First-principles data

According to DFT (r2SCAN), In1 O3 P1 in Pnma has a crystallographic density Dx of 5.309 g/cc, a ⟨dNN⟩ of 1.727 Å, a cell length a of 6.340 Å, a unit cell dimension b of 7.793 Å, a unit-cell parameter c of 4.907 Å and an average distance from the P site to its 8 nearest neighbors of 2.532 Å. According to DFT-PBEsol, stannite-type CCoTS (remark: not the ground state) has a crystallographic density Dx of 4.818 g/cc, a ⟨dNN⟩ of 2.253 Å, a cell length a of 5.342 Å, a unit-cell parameter c of 10.46 Å and an average distance from the Co site to its 4 nearest neighbors of 2.203 Å. As measured, it has a density of 4.56 g/cm³ (tetragonal, calculated from lattice parameters, X-ray) and a = 5.402, c = 10.805 Å (stannite, 300 K). According to r2SCAN+D3(BJ), Ag1 Ga1 S1 Te1 in R3m has a crystallographic density Dx of 6.004 g/cc and a cell length a of 3.991 Å. According to DFT (r2SCAN), Ca2 Rh1 in Pnma has a crystallographic density Dx of 4.053 g/cc, a ⟨dNN⟩ of 2.942 Å, a cell length a of 7.529 Å, a unit cell dimension b of 4.385 Å, a unit-cell parameter c of 9.087 Å and a d_min(Rh–any atom) of 2.880 Å. At the DFT (r2SCAN) level, Bi2 Ga3 In1 N1 P1 in Pmm2 shows a crystallographic density Dx of 6.835 g/cc, a ⟨dNN⟩ of 2.459 Å, a cell length a of 3.492 Å, a unit cell dimension b of 3.497 Å, a unit-cell parameter c of 15.66 Å and an average distance from the Bi site to its 4 nearest neighbors of 3.134 Å. According to DFT (r2SCAN), As1 C2 Se1 Sn4 in P-6m2 has a crystallographic density Dx of 7.218 g/cc, a ⟨dNN⟩ of 2.565 Å, a cell length a of 3.670 Å, a unit-cell parameter c of 12.88 Å and an average distance from the Sn site to its 3 nearest neighbors of 2.488 Å. At the DFT-PBEsol level, Cd1 Cl6 In1 K1 in P312 shows a crystallographic density Dx of 3.029 g/cc, a ⟨dNN⟩ of 2.605 Å, a cell length a of 6.666 Å, a unit-cell parameter c of 6.826 Å and an average distance from the K site to its 6 nearest neighbors of 3.135 Å. At the DFT-PBEsol level, Cr1 Nb1 Pt6 in P4/mmm shows a crystallographic density Dx of 18.23 g/cc, a ⟨dNN⟩ of 2.761 Å, a cell length a of 3.917 Å, a unit-cell parameter c of 7.809 Å and an average distance from the Nb site to its 12 nearest neighbors of 2.762 Å.